Simulation summary

Al₄Sb₂O₉ (#55) | r²SCAN | C11: 195 GPa | C12: 88.0 GPa | C13: 66.9 GPa | C22: 197 GPa | C23: 78.2 GPa | C33: 272 GPa
TaTi₂YO₈ (#12) | r²SCAN | C46: -0.2 GPa
Ga₃Pt₂Ca₂Ge (#8) | r²SCAN | C46: 0.6 GPa
Al₅Ir₂Sr (#71) | r²SCAN | C11: 91.5 GPa | C12: 43.2 GPa | C13: 24.0 GPa | C22: 163 GPa | C23: 55.5 GPa | C33: 118 GPa
Ta₃HfB₄ (#25) | r²SCAN | C44: 238 GPa | C55: 207 GPa | C66: 264 GPa
NbPd4Au (C2/m) | r²SCAN | C11: 294 GPa | C12: 161 GPa | C13: 134 GPa | C22: 299 GPa | C23: 136 GPa | C33: 327 GPa
Sr2Sc2(B2O5)(BO3)2 (P-1) | r²SCAN | C24: 32.0 GPa | C25: 7.2 GPa | C26: 11.8 GPa | C34: 19.3 GPa | C35: -6.2 GPa | C36: -4.6 GPa
Ni₆GeSb (#123) | r²SCAN | C11: 297 GPa | C12: 150 GPa | C13: 153 GPa | C33: 292 GPa | C44: 98.0 GPa | C66: 96.3 GPa
GaPt₆Sr₂B (#166) | r²SCAN | C11: 197 GPa | C12: 88.4 GPa | C13: 116 GPa | C33: 189 GPa | C44: 51.1 GPa | C14: -17.1 GPa
MnMo6Te6 (C2/m) | r²SCAN+rVV10 | C44: 4.4 GPa | C55: 21.5 GPa | C66: 20.1 GPa | C15: 0.9 GPa | C25: -1.0 GPa | C35: -2.6 GPa
YbH₂ (#62) | r²SCAN | C11: 111 GPa | C12: 26.5 GPa | C13: 29.0 GPa | C22: 119 GPa | C23: 35.7 GPa | C33: 127 GPa
CoAgO₂ (#194) | r²SCAN+U | C11: 320 GPa | C12: 98.2 GPa | C13: 104 GPa | C33: 464 GPa | C44: 18.2 GPa
Al₂CuLa₈ (#12) | r²SCAN | C44: 24.6 GPa | C55: 9.5 GPa | C66: 20.3 GPa | C15: -3.3 GPa | C25: 2.3 GPa | C35: -6.6 GPa
Al₃Co₂Mg (#123) | r²SCAN | C11: 202 GPa | C12: 68.8 GPa | C13: 86.0 GPa | C33: 112 GPa | C44: 78.4 GPa | C66: 99.0 GPa
Al₂IrCa (#62) | r²SCAN | C11: 189 GPa | C12: 73.4 GPa | C13: 65.7 GPa | C22: 174 GPa | C23: 85.0 GPa | C33: 136 GPa
La3AsN (C2/m) | r²SCAN+rVV10 | C11: 91.5 GPa | C12: 36.5 GPa | C13: 35.2 GPa | C22: 110 GPa | C23: 32.4 GPa | C33: 70.1 GPa